GGA-PBEsol predicts that SiC3 (P-4m2) (remark: doubtful: the cell and its end members may not have kept one structure) has a mixing energy relative to C and Si in the Fd-3m structure of 407.4 meV per atom.